Simulation summary

| Compound | Space group | Functional | Mean interatomic distance between vanadium and its 2 nearest neighbouring atoms [angstrom] |
|---|---|---|---|
| ZnV2O6 (zinc metavanadate) | No. 5 | PBEsol | 1.660 |